[DFT (LDA)] a 5-layer stack of WS2 in AbA BcB CaC AcA CaC stacking, sites lettered from the bottom, anions in capitals (remark: not checked against measurements): mean electrostatic potential at layer 2's atoms minus layer 1's (from the bottom) = -66.8 mV, mean electrostatic potential at layer 3's atoms minus layer 2's (from the bottom) = -79.3 mV, mean electrostatic potential at layer 4's atoms minus layer 3's (from the bottom) = -1.3 mV, mean electrostatic potential at layer 5's atoms minus layer 4's (from the bottom) = -11.8 mV
[optB86b-vdW] a 7-layer stack of H-MoTe2 in AbA BcB CaC AbA BcB CaC AbA stacking, sites lettered from the bottom, anions in capitals (remark: not checked against measurements): mean electrostatic potential at layer 2's atoms minus layer 1's (from the bottom) = -46.8 mV, mean electrostatic potential at layer 3's atoms minus layer 2's (from the bottom) = -57.0 mV, mean electrostatic potential at layer 4's atoms minus layer 3's (from the bottom) = -57.0 mV, mean electrostatic potential at layer 5's atoms minus layer 4's (from the bottom) = -57.0 mV, mean electrostatic potential at layer 6's atoms minus layer 5's (from the bottom) = -57.1 mV, mean electrostatic potential at layer 7's atoms minus layer 6's (from the bottom) = -63.7 mV
[r2SCAN+rVV10] 3-layer WSe2 with AbA BcB AbA stacking, site letters run upward through the stack, cations lowercase and anions uppercase (remark: not checked against measurements): mean electrostatic potential at layer 2's atoms minus layer 1's (from the bottom) = -38.6 mV, electron transfer upward from layer 1 to layer 2 = 1.34 ×10¹² cm⁻², mean electrostatic potential at layer 3's atoms minus layer 2's (from the bottom) = 38.6 mV, electron transfer upward from layer 2 to layer 3 = -1.34 ×10¹² cm⁻²
[r2SCAN+rVV10] 5-layer stack of BN in Ab Bc Ab Ca Ac stacking, site letters run upward through the stack, cations lowercase and anions uppercase (remark: not checked against measurements): mean electrostatic potential at layer 2's atoms minus layer 1's (from the bottom) = 139.0 mV, electron transfer upward from layer 1 to layer 2 = -3.29 ×10¹² cm⁻², mean electrostatic potential at layer 3's atoms minus layer 2's (from the bottom) = -118.3 mV, electron transfer upward from layer 2 to layer 3 = 3.22 ×10¹² cm⁻², mean electrostatic potential at layer 4's atoms minus layer 3's (from the bottom) = -123.2 mV, electron transfer upward from layer 3 to layer 4 = 3.23 ×10¹² cm⁻²
[rev-vdW-DF2] AbA BcB CaC AbA BcB CaC AbA polytype of 7-layer MoS2, site letters run upward through the stack, cations lowercase and anions uppercase (remark: not checked against measurements): mean electrostatic potential at layer 2's atoms minus layer 1's (from the bottom) = -53.0 mV, mean electrostatic potential at layer 3's atoms minus layer 2's (from the bottom) = -63.1 mV, mean electrostatic potential at layer 4's atoms minus layer 3's (from the bottom) = -63.1 mV, mean electrostatic potential at layer 5's atoms minus layer 4's (from the bottom) = -63.2 mV, mean electrostatic potential at layer 6's atoms minus layer 5's (from the bottom) = -63.3 mV, mean electrostatic potential at layer 7's atoms minus layer 6's (from the bottom) = -71.5 mV